First-principles data

In2Cu3NiHf2 [P3m1] was studied in r2SCAN meta-GGA, where its CIE 1976 lightness equals 76, its a* equals -4, its CIELAB yellow-blue coordinate b* equals 3 and its metric chroma C*ab equals 5. AuNb2Zr2 [I4/mmm] was studied in r2SCAN meta-GGA, where its CIE 1976 lightness equals 82, its a* equals 0.00, its CIELAB yellow-blue coordinate b* equals 5 and its metric chroma C*ab equals 5. Within r2SCAN meta-GGA, GaPt3Ca2Si4 [P-4m2] is found to have a CIE 1976 lightness of 75, an a* of 10, a CIELAB yellow-blue coordinate b* of 3 and a metric chroma C*ab of 10. Within r2SCAN meta-GGA, Y2RhIrGa [Imm2] is found to have a CIE 1976 lightness of 72, an a* of 6, a CIELAB yellow-blue coordinate b* of -1 and a metric chroma C*ab of 7. Within r2SCAN+rVV10, C20H28AuS6 [P-1] is found to have a CIE 1976 lightness of 40, an a* of 0.00, a CIELAB yellow-blue coordinate b* of -6 and a metric chroma C*ab of 6. Within r2SCAN meta-GGA, In2Pd6P [P-62m] is found to have a CIE 1976 lightness of 82, an a* of -4, a CIELAB yellow-blue coordinate b* of 8 and a metric chroma C*ab of 9. Within r2SCAN meta-GGA, Sn3Mg5 [Cmmm] is found to have a CIE 1976 lightness of 86, an a* of 1, a CIELAB yellow-blue coordinate b* of -3 and a metric chroma C*ab of 3. Within r2SCAN meta-GGA, EuCeN2 [R-3m] is found to have a CIE 1976 lightness of 63, an a* of -3, a CIELAB yellow-blue coordinate b* of 5 and a metric chroma C*ab of 5.